Computed values

a C vacancy near the interface of SiO2 on the polar faces of 4H-SiC (model 3), 0.7 Å into the 4H-SiC from interface 2, the C face, (000-1), of 4H-SiC against SiO2, at a site bonded to 4 Si
functional: TASK
remark: one site in one model; one charge is only metastable; the defect moves or rebonds away from this site; includes a wider rearrangement of the stack; the same calculation in HSE06 missed its lab check
thermodynamic transition level ε(+1/0) relative to the 4H-SiC valence band maximum: -1.04 eV
thermodynamic transition level ε(0/-1) relative to the 4H-SiC valence band maximum: 5.20 eV
thermodynamic transition level ε(0/-2) relative to the 4H-SiC valence band maximum: 3.96 eV